DFT results

crystal, system, method, remark, core-level N 1s binding-energy shift (relative to N bonded to 2 C and Si in gaseous SiH2(NEt2)2) [eV], initial-state part of the N 1s shift (relative to N bonded to 2 C and Si in gaseous SiH2(NEt2)2) [eV], final-state (screening) part of the N 1s shift (relative to N bonded to 2 C and Si in gaseous SiH2(NEt2)2) [eV]
"dehydrated amorphous SiO₂ with strained, exposed Si sites and 1.4 free OH/nm²", "N atom (in C4H10N; bonded to 2 C, and to Si of the surface) of reacted SiH2(NEt2)2 (split into C4H12NSi (on O) and C4H10N (on Si)), coverage 0.69 per nm²", r2SCAN ΔSCF on r2SCAN+rVV10 geometries, "not checked against measurements; one small patch, and a learned potential made the glass; the surface is metastable, as it has a lower form; other products may be lower", 0.36, 0.92, -0.56